Computed values

LiTaF6 [R-3] by r²SCAN shifted to the HSE06 gap -> refractive index at long wavelengths 1.49, electronic permittivity 2.22, refractive index at 589 nm 1.50, birefringence at long wavelengths 0.000, birefringence at 589 nm 0.000, Abbe number 68
RbK2YV2O8 [P-3m1, trigonal] by r2SCAN -> electron mass (in the ab plane) 1.4 m_e, electron mass (along c) 3.5 m_e